{"compound": "restructured amorphous InGaZnO4 bearing OH groups, of which 6.9 per nm² have been replaced with bromine", "system": "surface area of 1.16 nm² per cell", "method": "HSE06//r2SCAN+rVV10", "remark": "a rebuilt layer, which a real surface needn't reach; one patch of a glass that a learned potential made", "HOMO level of the slab's upper half relative to vacuum [eV]": -7.71, "local LUMO energy in the slab's upper half (vacuum level as zero) [eV]": -5.10}
{"compound": "hydroxylated monoclinic HfO2(-111), with 2.3 terminal OH and 2.3 bridging OH per nm², after replacing 4.6 OH per nm² by Br", "system": "surface area of 1.31 nm² per cell", "method": "HSE06//r2SCAN+rVV10", "HOMO level of the slab's upper half relative to vacuum [eV]": -7.67, "local LUMO energy in the slab's upper half (vacuum level as zero) [eV]": -2.80}
{"compound": "a rearranged form of bare β-Si3N4(0001), after replacing 2.7 N per nm² by 3 Cl each", "system": "1.50 nm² cell", "method": "r2SCAN+rVV10", "remark": "a rebuilt layer, which a real surface needn't reach", "HOMO level of the slab's upper half relative to vacuum [eV]": -6.30, "local LUMO energy in the slab's upper half (vacuum level as zero) [eV]": -2.39}
{"compound": "HCl-treated amorphous Al2O3 (bare before treatment, 5.4 HCl/nm² adsorbed)", "system": "surface area of 1.11 nm² per cell", "method": "r2SCAN+rVV10", "remark": "a rebuilt layer, which a real surface needn't reach; one patch of a glass that a learned potential made", "HOMO level of the slab's upper half relative to vacuum [eV]": -7.97, "local LUMO energy in the slab's upper half (vacuum level as zero) [eV]": -4.08}
{"compound": "initially bare Si0.5Ge0.5(100), with buckled dimers (p(2×2)), after adsorbing 1.6 Br per nm²", "system": "surface area of 1.23 nm² per cell", "method": "r2SCAN+rVV10", "remark": "one random arrangement of the alloy; this method missed its lab check on level shifts", "HOMO level of the slab's upper half relative to vacuum [eV]": -5.54, "local LUMO energy in the slab's upper half (vacuum level as zero) [eV]": -4.90}
{"compound": "initially bare bixbyite In2O3(111), after replacing 5.1 O per nm² by S", "system": "surface area of 1.78 nm² per cell", "method": "r2SCAN+rVV10", "HOMO level of the slab's upper half relative to vacuum [eV]": -6.72, "local LUMO energy in the slab's upper half (vacuum level as zero) [eV]": -4.36}
{"compound": "initially clean InP(110) after adsorption of 5.4 H atoms per nm²", "system": "surface area of 1.47 nm² per cell", "method": "r2SCAN+rVV10", "remark": "this method missed its lab check on level shifts", "HOMO level of the slab's upper half relative to vacuum [eV]": -5.07, "local LUMO energy in the slab's upper half (vacuum level as zero) [eV]": -3.53}
{"compound": "Si(100)-(2×1) slab fully Cl-capped at the dimers, one Cl per dimer atom", "system": "surface area of 1.18 nm² per cell", "method": "r2SCAN+rVV10", "HOMO level of the slab's upper half relative to vacuum [eV]": -6.19, "local LUMO energy in the slab's upper half (vacuum level as zero) [eV]": -4.91}
{"compound": "initially clean Ge(100)-p(2×2) with buckled dimers after adsorption of 12.5 N atoms per nm²", "system": "surface area of 1.28 nm² per cell", "method": "HSE06//r2SCAN+rVV10", "remark": "a rebuilt layer, which a real surface needn't reach; r2SCAN+rVV10 missed its lab check on level shifts", "HOMO level of the slab's upper half relative to vacuum [eV]": -5.42, "local LUMO energy in the slab's upper half (vacuum level as zero) [eV]": -3.71}
{"compound": "(010)-oriented β-Ga2O3 with a hydroxylated surface (5.8 bridging and 5.8 terminal OH per nm²), treated with HCl to an adsorbed density of 4.4 nm⁻²", "system": "surface area of 1.37 nm² per cell", "method": "r2SCAN+rVV10", "HOMO level of the slab's upper half relative to vacuum [eV]": -7.63, "local LUMO energy in the slab's upper half (vacuum level as zero) [eV]": -4.52}
{"compound": "rearranged form of α-cristobalite SiO2(101) with NH2, after replacing 4.9 NH2 per nm² by Cl", "system": "surface area of 1.63 nm² per cell", "method": "r2SCAN+rVV10", "remark": "the surface is metastable, as it has a lower form", "HOMO level of the slab's upper half relative to vacuum [eV]": -8.56, "local LUMO energy in the slab's upper half (vacuum level as zero) [eV]": -1.80}
{"compound": "OH-terminated 4H-SiC(0001) (one OH per surface Si) with 3.1 OH/nm² replaced by F", "system": "surface area of 0.98 nm² per cell", "method": "r2SCAN+rVV10", "remark": "on the hexagonally stacked one of this polytype's two terraces; the starting surface has a lower form; this method missed its lab check on level shifts", "HOMO level of the slab's upper half relative to vacuum [eV]": -6.50, "local LUMO energy in the slab's upper half (vacuum level as zero) [eV]": -3.50}
{"compound": "HF-modified AlN(0001) (1.0 HF adsorbed per nm², top Al initially 75% NH2-capped and 25% NH3-capped)", "system": "surface area of 1.00 nm² per cell", "method": "HSE06//r2SCAN+rVV10", "remark": "the polar slab has an unscreened field", "HOMO level of the slab's upper half relative to vacuum [eV]": -5.57, "local LUMO energy in the slab's upper half (vacuum level as zero) [eV]": -0.75}
{"compound": "restructured a-Ta2O5 with OH groups after adsorption of 4.7 HF molecules per nm²", "system": "surface area of 1.27 nm² per cell", "method": "r2SCAN+rVV10", "remark": "a rebuilt layer, which a real surface needn't reach; one patch of a glass that a learned potential made", "HOMO level of the slab's upper half relative to vacuum [eV]": -7.86, "local LUMO energy in the slab's upper half (vacuum level as zero) [eV]": -4.03}
{"compound": "a rearranged form of fluorinated monoclinic ZrO2(-111), with F, after adsorbing 3.0 HF per nm²", "system": "1.33 nm² cell", "method": "r2SCAN+rVV10", "remark": "a rebuilt layer, which a real surface needn't reach", "HOMO level of the slab's upper half relative to vacuum [eV]": -9.37, "local LUMO energy in the slab's upper half (vacuum level as zero) [eV]": -4.29}
{"compound": "hydroxylated anatase TiO2(001) with 4.7 terminal OH/nm² after adsorption of 6.2 HF/nm²", "system": "surface area of 1.28 nm² per cell", "method": "r2SCAN+rVV10", "remark": "a rebuilt layer, which a real surface needn't reach", "HOMO level of the slab's upper half relative to vacuum [eV]": -7.37, "local LUMO energy in the slab's upper half (vacuum level as zero) [eV]": -4.70}
{"compound": "surface-hydroxylated hexagonal La2O3(0001) with a rearranged, OH-bearing structure, after replacement of 2.5 × 10¹⁴ OH/cm² with Cl", "system": "surface area of 1.20 nm² per cell", "method": "r2SCAN+rVV10", "HOMO level of the slab's upper half relative to vacuum [eV]": -5.90, "local LUMO energy in the slab's upper half (vacuum level as zero) [eV]": -1.65}
{"compound": "initially bare GaN(10-10), after adsorbing 6.1 HCl per nm²", "system": "0.99 nm² cell", "method": "r2SCAN+rVV10", "HOMO level of the slab's upper half relative to vacuum [eV]": -7.07, "local LUMO energy in the slab's upper half (vacuum level as zero) [eV]": -4.17}
{"compound": "HBr/MgO(100) (5.7 molecules nm⁻² adsorbed on the clean surface)", "system": "surface area of 1.41 nm² per cell", "method": "r2SCAN+rVV10", "remark": "a rebuilt layer, which a real surface needn't reach", "HOMO level of the slab's upper half relative to vacuum [eV]": -7.52, "local LUMO energy in the slab's upper half (vacuum level as zero) [eV]": -2.84}